Computed values

Calculations on Te2ICl in C2/m with derived from a calculation of effective masses (r2SCAN on HSE06+D3's structure, without spin-orbit coupling) yield a r2SCAN-calculated electron vs. hole anisotropy contrast of 21.2.